DFT results

## α-cristobalite SiO2(101) with 4.9 single silanols per nm², etch step (*O)3SiF + HF(g) + MeOH(g) → (*O)2SiF2 + *OH + CH3OH(g) (HF breaking the Si-O back bond, with MeOH as the proton's relay), 1.63 nm² cell
r2SCAN+rVV10 results
Δμ<sub>⊥</sub> per cell (outward positive, post-step minus pre-step surface, any gas product gone): -0.20 e Å

## H-covered diamond(111), reaction H* + H* → H2(g) (recombinative desorption) at two neighbouring top atoms (C-H and C-H), simulation cell of area 0.88 nm²
r2SCAN+rVV10 results
change in the supercell dipole moment along the outward surface normal from the pre-reaction surface to the TS: -0.20 e Å
outward dipole of the supercell after the reaction and removal of any gaseous by-product, minus that of the pre-reaction surface: -0.13 e Å

## Si(111), with one H on each top Si atom, etch step (*Si)3SiBr + HF(g) → (*Si)2SiBrF + *SiH (HF breaking the Si-Si back bond), 1.15 nm² cell
r2SCAN+rVV10 results
remark: other bonds change too
change in outward dipole moment per cell from the initial surface to the adsorbed products: -0.09 e Å

## Si0.5Ge0.5(100)-(2×1), with one H on each dimer atom, etch step (*Ge)2Si(OH)2 + H2O(g) → (*Ge)Si(OH)3 + *GeH (H2O breaking the Si-Ge back bond; once the site has reacted with 1 H2O), at the Si that starts bonded to O at 1.64, O at 1.65, Ge at 2.38 and Ge at 2.39 Å, whose 2.38 Å bond breaks, 1.22 nm² cell
r2SCAN+rVV10 results
remark: one random arrangement of the alloy
Δμ<sub>z</sub> per cell (TS − initial surface, z pointing out of the surface): -0.06 e Å
transition-state Hirshfeld charge of the reacting germanium atom: -0.10 e
transition-state Hirshfeld charge of the reacting silicon atom: 0.39 e
transition-state Hirshfeld charge of the reacting oxygen atom: -0.12 e
transition-state Hirshfeld charge of the reacting hydrogen atom: 0.14 e
change in outward dipole moment per cell from the initial surface to the adsorbed products: -0.12 e Å

## Cl-Ge(111) surface with each top Ge atom singly terminated, etch step (*Ge)3GeCl + H2O(g) → (*Ge)3Ge(OH) + HCl(g) (H2O replacing Cl), in-plane cell area of 1.25 nm²
r2SCAN+rVV10 results
Δμ<sub>z</sub> per cell (TS − initial surface, z pointing out of the surface): -0.02 e Å
transition-state Hirshfeld charge of the reacting germanium atom: 0.17 e
transition-state Hirshfeld charge of the reacting chlorine atom: -0.22 e
transition-state Hirshfeld charge of the reacting oxygen atom: -0.19 e
transition-state Hirshfeld charge of the reacting hydrogen atom: 0.07 e
Δμ<sub>⊥</sub> per cell (outward positive, post-step minus pre-step surface, any gas product gone): 0.04 e Å

## clean a-InGaZnO<sub>4</sub> slab, reaction H2O → OH* + H* (dissociative adsorption), simulation cell of area 1.16 nm²
r2SCAN+rVV10 results
remark: one patch of a glass that a learned potential made
change in the cell's outward dipole (with the products adsorbed, from the surface before the step): 0.44 e Å

## monolayer MoS2, with one top S in 16 missing, etch step SOCl2(g) → Cl (on 3 Mo) + SOCl (near the surface, with no covalent bond to it) (SOCl2 breaking its S-Cl bond), in-plane cell area of 1.40 nm²
r2SCAN+rVV10 results
remark: the path was followed in a higher electronic state
change in outward dipole moment per cell from the initial surface to the adsorbed products: -0.10 e Å

## β-Si<sub>3</sub>N<sub>4</sub>(0001) (NH<sub>2</sub>: 6.0 nm⁻², NH: 6.0 nm⁻²), etch step (*N)2(*NH)Si(CH3) + H2O(g) → (*N)2Si(CH3)(OH)···*NH2 (H2O adding across the Si-N back bond (to *NH)), in-plane cell area of 1.50 nm²
r2SCAN+rVV10 results
change in outward dipole moment per cell from the initial surface to the adsorbed products: -0.09 e Å

## AlN(10-10), with one NH2 on each top Al and one H on each top N, etch step *Al + *NH2 + HF(g) + H2O(g) → *Al-F + H2O(g) + NH3(g) (HF turning NH2 into NH3, with H2O as the proton's relay), 0.93 nm² cell
r2SCAN+rVV10 results
Δμ<sub>⊥</sub> per cell (outward positive, post-step minus pre-step surface, any gas product gone): -0.14 e Å

## fluorinated β-Ga2O3(010), with 2.9 terminal F and 8.7 bridging F per nm², etch step *GaF2 + HF(g) → *GaF2-F + H (on 1 F) (HF splitting its H-F bond), at a site with one Ga that starts bonded to F at 1.75, F at 1.99, O at 1.87, O at 1.87 and O at 2.05 Å, 1.37 nm² cell
r2SCAN+rVV10 results
remark: the path only exchanges a proton, and ends with the molecule whole; the surface is metastable, as it has a lower form
change in outward dipole moment per cell from the initial surface to the adsorbed products: 0.23 e Å

## (0001)-oriented 4H-SiC whose topmost Si atoms each carry one OH, etch step (*C)3Si(OH) + HF(g) + H2O(g) → (*C)3SiF + H2O(g) + H2O(g) (HF replacing OH, with H2O as the proton's relay), in-plane cell area of 0.98 nm²
r2SCAN+rVV10 results
remark: on the hexagonally stacked one of this polytype's two terraces
Δμ<sub>⊥</sub> per cell (outward positive, post-step minus pre-step surface, any gas product gone): -0.06 e Å

## amorphous Si<sub>2</sub>N<sub>2</sub>O with NH<sub>2</sub>, OH and NH surface densities of 1.7, 3.4 and 3.4 nm⁻², respectively, etch step (*NH)2(*O)Si(OH) + HCl(g) → (*NH)(*O)SiCl(OH) + *NH2 (HCl breaking the Si-N back bond), at the Si atom initially bonded to two O (1.62, 1.66 Å) and two N (1.70, 1.73 Å), 1.73 Å bond cleaved, 1.18 nm² surface cell
r2SCAN+rVV10 results
remark: one patch of a glass that a learned potential made; one site of one small amorphous model; the saddle covers only a later part of the step; the surface is metastable, as it has a lower form
Δμ<sub>z</sub> per cell (TS − initial surface, z pointing out of the surface): -0.20 e Å
transition-state Hirshfeld charge of the reacting nitrogen atom: -0.20 e
transition-state Hirshfeld charge of the reacting silicon atom: 0.50 e
transition-state Hirshfeld charge of the reacting chlorine atom: -0.28 e
transition-state Hirshfeld charge of the reacting hydrogen atom: 0.11 e

## (000-1)-oriented 4H-SiC with its surface capped by H atoms, neutral Ga atom on Si's site, simulation cell of area 0.98 nm²
r2SCAN+rVV10 results
remark: a state is metallic, and so sensitive to the k-mesh
change in the cell's outward dipole (with Ga in the second atomic layer, from the slab with Ga in the sixth atomic layer): -0.14 e Å
change in the cell's outward dipole (with Ga in the fourth atomic layer, from the slab with Ga in the sixth atomic layer): -0.05 e Å

## hydroxylated monoclinic ZrO2(001), with 7.5 bridging OH per nm², etch step *Zr + *OH + HCl(g) → *Zr-Cl + H2O(g) (HCl turning OH into H2O), in-plane cell area of 1.07 nm²
r2SCAN+rVV10 results
Δμ<sub>⊥</sub> per cell (outward positive, post-step minus pre-step surface, any gas product gone): -0.31 e Å

## bare InP (110) surface, reaction Sb (adatom) + P (top layer) → Sb (top layer) + P (adatom) (incorporation of an adatom), simulation cell of area 1.47 nm²
r2SCAN+rVV10 results
remark: includes a rearrangement of the surface
change in the cell's outward dipole (with Sb in the top layer, and the P atom that it displaced as an adatom nearby, from the slab with Sb as an adatom): -0.08 e Å

## bare InP (110) surface, reaction As (adatom) + P (top layer) → As (top layer) + P (adatom) (incorporation of an adatom), simulation cell of area 1.47 nm²
r2SCAN+rVV10 results
change in the cell's outward dipole (with As in the top layer, and the P atom that it displaced as an adatom nearby, from the slab with As as an adatom): -0.04 e Å

## chlorinated α-Al2O3(0001), with 5.1 terminal Cl and 5.1 bridging OH per nm², etch step *AlCl + *O + HF(g) + H2O(g) → *AlCl-F + *O-H + H2O(g) (HF splitting its H-F bond over AlCl and O, with H2O as the proton's relay), 1.37 nm² cell
r2SCAN+rVV10 results
Δμ<sub>⊥</sub> per cell (outward positive, post-step minus pre-step surface, any gas product gone): -0.07 e Å